crystal; case; theory; remark; result
amorphous HfO2 with 6.7 OH per nm²; reaction O-H* + Ru(chd)(CO)3 → O-Ru(CO)3(chd·H)* (Ru(chd)(CO)3 = tricarbonyl(1,3-cyclohexadiene)ruthenium), 1.19 nm² cell, gas at 10 Pa; transition-state theory on ωB97M-V//r²SCAN+rVV10; "r2SCAN+rVV10 missed its lab check on sticking probabilities; a lower path may exist; one patch of a glass that a learned potential made; with estimated vibrations"; common logarithm of the forward reaction rate coefficient (per second, from the adsorbed state) at 250 °C -9.9
amorphous SiO2 with 4.1 OH per nm²; "reaction [C6H4N3]* + Mo(CO)6 → [C6H4N3]Mo(CO)5* + CO at a full inhibitor layer of benzotriazole (bound by benzotriazole + OH* → C6H4N3* + H2O; 2.1 per nm²), 1.45 nm² cell, gas at 10 Pa"; transition-state theory on ωB97M-V//r²SCAN+rVV10; "not checked against measurements; an unconfirmed saddle; one patch of a glass that a learned potential made; the slab has a lower form; with estimated vibrations"; common logarithm of the forward reaction rate coefficient (per second, from the adsorbed state) at 250 °C -2.5
non-crystalline Al2O3 with 7.2 surface OH groups per square nanometer; reaction O-H* + MoCp2H2 → O-MoH(C5H5)2* + H2 (MoCp2H2 = bis(cyclopentadienyl)dihydridomolybdenum), 10 Pa gas pressure, 1.11 nm² cell; transition-state theory on ωB97M-V//r²SCAN+rVV10; "r2SCAN+rVV10 missed its lab check on sticking probabilities; one patch of a glass that a learned potential made; the slab has a lower form; with estimated vibrations"; common logarithm of the forward reaction rate coefficient (per second, from the adsorbed state) at 250 °C -15.4
a-Si3N4 surface bearing 4.3 NH2 groups and 4.3 NH groups per nm²; "reaction [C2F3O2]* + Hf(NMe2)4 → NMe2* + [C2F3O2]Hf(NMe2)3 (Hf(NMe2)4 = tetrakis(dimethylamido)hafnium) at a full inhibitor layer of CF3COOH (bound by CF3COOH + NH2* → C2O2F3* + NH3; 3.4 per nm²), less one molecule per cell,, 10 Pa gas pressure, 1.16 nm² cell"; transition-state theory on ωB97M-V//r²SCAN+rVV10; "not checked against measurements; an unconfirmed saddle; its edge-sharing tetrahedra may be unusually reactive; one patch of a glass that a learned potential made; the slab has a lower form; with estimated vibrations"; common logarithm of the forward reaction rate coefficient (per second, from the adsorbed state) at 250 °C -10.5
Si(100)-(2×1) with two H per dimer, one on each dimer atom; reaction SnCl4 → SnCl3* + Cl* (opening one of the surface's Si-Si bonds), 10 Pa gas pressure, 1.18 nm² cell; transition-state theory on HSE06-D3(BJ)//r²SCAN+rVV10; "r2SCAN+rVV10 missed its lab check on sticking probabilities; other bonds change too; with estimated vibrations"; common logarithm of the forward reaction rate coefficient (per second, from the adsorbed state) at 250 °C 0.1
non-crystalline TiO2 with 4.1 surface OH groups per square nanometer; reaction HfCp2Me2 → Hf(C5H5)2Me* + Me* (HfCp2Me2 = bis(cyclopentadienyl)dimethylhafnium), 10 Pa gas pressure, 1.46 nm² cell; transition-state theory on rev-vdW-DF2//r²SCAN+rVV10; "this method missed its lab check on sticking probabilities; a lower path may exist; one patch of a glass that a learned potential made; with estimated vibrations"; common logarithm of the forward reaction rate coefficient (per second, from the adsorbed state) at 250 °C 5.7
bare Ru(0001) slab; "reaction Ru(tmm)(CO)3 → Ru(tmm)(CO)2* + CO* (Ru(tmm)(CO)3 = tricarbonyl(trimethylenemethane)ruthenium) at a full inhibitor layer of acetylacetone (enol) (bound by Hacac → C5H7O2* + ½ H2; 2.5 per nm²), less one molecule per cell,, 10 Pa gas pressure, 1.57 nm² cell"; transition-state theory on optB88-vdW//r²SCAN+rVV10; "not checked against measurements; from a constrained structure, not a true saddle; the top may be a constrained point on the way into the layer; with estimated vibrations"; common logarithm of the forward reaction rate coefficient (per second, from the adsorbed state) at 250 °C 5.1
bare Mo(110); reaction SiMe2(NMe2)2 → SiMe2(NMe2)* + NMe2* (SiMe2(NMe2)2 = bis(dimethylamino)dimethylsilane), 1.12 nm² cell, gas at 10 Pa; transition-state theory on optB88-vdW//r²SCAN+rVV10; "r2SCAN+rVV10 missed its lab check on sticking probabilities; crowded by its periodic images"; common logarithm of the forward reaction rate coefficient (per second, from the adsorbed state) at 250 °C 12.7
hydroxylated m-ZrO2(-111), bridging OH coverage 4.5 nm⁻²; reaction HfCl4 → HfCl3* + Cl*, 10 Pa gas pressure, 1.33 nm² cell; transition-state theory on HSE06-D3(BJ)//r²SCAN+rVV10; "r2SCAN+rVV10 missed its lab check on sticking probabilities; an unconfirmed saddle; includes a rearrangement of the surface; the saddle may be that of another motion; with estimated vibrations"; common logarithm of the forward reaction rate coefficient (per second, from the adsorbed state) at 250 °C -0.3
bare (100) face of TiN; "reaction Ru(C6H6)(chd) → Ru(chd)* + C6H6* (Ru(C6H6)(chd) = (benzene)(1,3-cyclohexadiene)ruthenium) at a full inhibitor layer of acetylacetone (enol) (bound by Hacac → C5H7O2* + ½ H2; 3.4 per nm²), 10 Pa gas pressure, 1.78 nm² cell"; transition-state theory on optB88-vdW//r²SCAN+rVV10; "not checked against measurements; a structure isn't fully relaxed; a surface atom is drawn up, over an unknown barrier; from a constrained structure, not a true saddle; its electronic state is in doubt; with estimated vibrations"; common logarithm of the forward reaction rate coefficient (per second, from the adsorbed state) at 250 °C -44.8
bare W(110) slab; "reaction MoOCl4 → MoOCl3* + Cl* at a full inhibitor layer of trimethoxy(propyl)silane (bound by Si(nPr)(OMe)3 → SiC5H13O2* + CH2O* + ½ H2; 2.0 per nm²), less one molecule per cell,, 10 Pa gas pressure, 1.48 nm² cell"; transition-state theory on optB88-vdW//r²SCAN+rVV10; "not checked against measurements; an unconfirmed saddle; other bonds change too; the reference layer relaxed to a lower form; with estimated vibrations"; common logarithm of the forward reaction rate coefficient (per second, from the adsorbed state) at 400 °C 11.8
Cu2O(100) with 5.6 bridging OH per 100 Å² (model for the native oxide on copper); "reaction O-[C4H12NSi]* + Hf(NMe2)4 → O-Hf(NMe2)3* + [C4H12NSi]NMe2 (Hf(NMe2)4 = tetrakis(dimethylamido)hafnium) at a full inhibitor layer of bis(dimethylamino)dimethylsilane (bound by SiMe2(NMe2)2 + H* → SiC4H12N* + C2H7N; 1.4 per nm²), less one molecule per cell,, 10 Pa gas pressure, 1.43 nm² cell"; transition-state theory on optB88-vdW//r²SCAN+rVV10; "not checked against measurements; with estimated vibrations"; common logarithm of the forward reaction rate coefficient (per second, from the adsorbed state) at 250 °C -5.7
bare Pt(111) slab; "reaction Ru(tmm)(CO)3 → C7H5O3Ru* + H* (by C-H scission; Ru(tmm)(CO)3 = tricarbonyl(trimethylenemethane)ruthenium) at a full inhibitor layer of aniline (bound by aniline → aniline*; 1.8 per nm²), 10 Pa gas pressure, 1.67 nm² cell"; transition-state theory on optB88-vdW//r²SCAN+rVV10; "not checked against measurements; from a constrained structure, not a true saddle; the inhibitors move aside, over an unknown barrier; the top may be a constrained point on the way into the layer; with estimated vibrations"; common logarithm of the forward reaction rate coefficient (per second, from the adsorbed state) at 250 °C 4.3